DFT results

compound & case & functional & remark & adsorption energy, defined as E(adsorbate/surface) − E(surface) − E(free adsorbate) [eV] \\
\hline
SiMe3F adsorbed on bare NiSi(010), in the setting Pnma, whose b is the shortest axis & coverage 0.89 per nm², intact & vdW-DF2 & not checked against measurements; the thin slab distorts; the surface is metastable, as it has a lower form; at best metastable, as a reacted form is lower in r2SCAN+rVV10 & -0.37 \\